compound	space group	method	remark	net moment [μB/atom]
SrCu2O4	Ibam	DFT-PBEsol	-	0.00
CuAgI2	I-42d	r2SCAN+rVV10	-	0.00
SrMg2MoN4	I-42m	DFT-r2SCAN	-	0.00
CuSrSeF	P4/nmm	r2SCAN+rVV10	-	0.00
zinc silicon phosphide (ZnSiP2)	P-4m2	DFT-r2SCAN	-	0.00
Ag3Al	Fm-3m	DFT-r2SCAN	-	0.00
Dy2Tl5In	I4/mmm	DFT-r2SCAN	4f moments left out	0.00
ScCuAl	P-62m	DFT-r2SCAN	-	0.00